At the r2SCAN level, behierite (TaBO4) (temperature: 300) shows a κL along the highest-κ direction at room temperature (r2SCAN, BTE) of 52.00 W/(m·K), a direction-averaged phonon thermal conductivity of the isotopically pure crystal at room temperature from the Boltzmann transport equation with r2SCAN of 46.25 W/(m·K), a four-phonon contribution to the total scattering rate of heat-carrying phonons at room temperature (BTE, r2SCAN) of 2.3 %, a thermal-conductivity-weighted median phonon mean free path at room temperature from r2SCAN BTE calculations of 189.0 nm, a κph,a (300 K, r2SCAN BTE) of 43.14 W/(m·K) and a lattice thermal conductivity along the b axis at room temperature (BTE, r2SCAN) of 43.14 W/(m·K).

According to r2SCAN, Pd3Cu2 (space group #139) has a magnetization M of 0.0 μ_B/atom.